## reaction SiCl3N(CH3)2* → N(CH3)2* + SiCl3* on Si/Ti-terminated C54-TiSi2(131) (axes a < b < c)
rev-vdW-DF2 results
remark: this method missed its lab check; only an estimate, as no saddle converged; further bonds break past the saddle
activation energy (E_a) relative to the adsorbed reactant state: 0.93 eV
E_a,app (from the gas-phase reactant): -0.26 eV

## dissociation of adsorbed CpH into adsorbed Cp and H on Ni(111)
optB88-vdW//rev-vdW-DF2 results
remark: the same calculation in rev-vdW-DF2 missed its lab check
activation energy (E_a) relative to the adsorbed reactant state: 0.37 eV
E_a,app (from the gas-phase reactant): -1.26 eV

## the reaction Al(C2H5)2(EtCp)* → Al(C2H5)(EtCp)* + C2H5* on Al-terminated RuAl(100)
rev-vdW-DF2 results
remark: this method missed its lab check
activation energy (E_a) relative to the adsorbed reactant state: 0.75 eV
E_a,app (from the gas-phase reactant): -1.03 eV

## ligand dissociation (Al(CH3CH(CH2)CH3)3F* → Al(CH3CH(CH2)CH3)2F* + CH3CH(CH2)CH3*) on the Al termination of Al3Ti(110)
optB88-vdW//rev-vdW-DF2 results
remark: the same calculation in rev-vdW-DF2 missed its lab check; an earlier saddle may be higher; only an estimate, as no saddle converged
activation energy (E_a) relative to the adsorbed reactant state: 0.46 eV

## the reaction CH3CHCH2* → CH3CHCH* + H* on Al-terminated γ-TiAl(110)
optB88-vdW//rev-vdW-DF2 results
remark: the same calculation in rev-vdW-DF2 missed its lab check
activation energy (E_a) relative to the adsorbed reactant state: 0.65 eV
E_a,app (from the gas-phase reactant): 0.20 eV

## the reaction Ti(CH3NCH2)(N(CH3)2)3* → Ti(N(CH3)2)3* + CH3NCH2* on Si-terminated TiSi(210) (axes b < c < a)
rev-vdW-DF2 results
remark: this method missed its lab check; the barrier may be too low, as DFT didn't follow the whole path
activation energy (E_a) relative to the adsorbed reactant state: 0.58 eV

## reaction Al(iPr-amd)(CH3)2* → Al(iPr-amd)(CH3)* + CH3* on Al/Co-terminated CoAl(110), iPr-amd: N,N'-diisopropylacetamidinate
RPBE//rev-vdW-DF2 results
remark: the reactant is unbound in this method, so this means little
activation energy (E_a) relative to the adsorbed reactant state: 0.11 eV

## decomposition of adsorbed CF3C(O)2CHC(CF3)O to adsorbed CHC(CF3)O and adsorbed CF3C(O)O on the Rh(111) surface
rev-vdW-DF2 results
remark: this method missed its lab check
activation energy (E_a) relative to the adsorbed reactant state: 0.37 eV

## the reaction C2H5* → C2H4* + H* on Si-terminated tetragonal MoSi2(112)
r²SCAN+rVV10//rev-vdW-DF2 results
remark: the same calculation in rev-vdW-DF2 missed its lab check
activation energy (E_a) relative to the adsorbed reactant state: 1.97 eV

## the reaction CH3C(CH2)OH* → CH3C(CH)OH* + H* on Ru/Si-terminated CsCl-type RuSi(110)
r²SCAN+rVV10//rev-vdW-DF2 results
remark: the same calculation in rev-vdW-DF2 missed its lab check
activation energy (E_a) relative to the adsorbed reactant state: 1.07 eV
E_a,app (from the gas-phase reactant): 0.03 eV

## CH2NCH* dissociation to CH2N* + CH* on TaSi2(10-12)-Si
r²SCAN+rVV10//rev-vdW-DF2 results
remark: the same calculation in rev-vdW-DF2 missed its lab check; the surface itself rearranges; the barrier may be far too high, as the path may not begin at the reactant's lowest pose
activation energy (E_a) relative to the adsorbed reactant state: 1.04 eV

## the reaction Mo(C6H6)* → Mo(cyclo[CCHCHCHCHCH])* + H* on Mo(321)
RPBE//rev-vdW-DF2 results
remark: the barrier may be far too high, as the path may not begin at the reactant's lowest pose
activation energy (E_a) relative to the adsorbed reactant state: 0.62 eV